Calculated properties

* amorphous-phase InGaZnO4, O atom (bonded to 2 In and 2 Zn; 3.37 Å from the defect) at an O vacancy (charge +2; the missing O was bonded to 2 In, 1 Ga and 1 Zn; nearest metals In at 2.3 Å, In at 2.3 Å, Zn at 2.5 Å, Ga at 2.9 Å and Ga at 3.2 Å): HSE06 on r2SCAN geometries (remark: such values missed their lab check; a learned potential made the glass) NQCC C_Q for ¹⁷O 3.46 MHz
* a-In-Ga-O (cation ratio In:Ga = 1:1), O atom (bonded to 3 In and 1 Ga; 3.60 Å from the defect) at an O vacancy holding two H (charge +2; as one H on metal and a hydroxyl; the missing O was bonded to 1 In and 2 Ga; nearest metals In at 2.0 Å, Ga at 2.2 Å, Ga at 2.2 Å, Ga at 3.2 Å and In at 3.3 Å): DFT-r2SCAN (remark: such values missed their lab check; a learned potential made the glass; the structure isn't a minimum in HSE06) NQCC C_Q for ¹⁷O 2.80 MHz, asymmetry ηQ of the quadrupole coupling tensor 0.78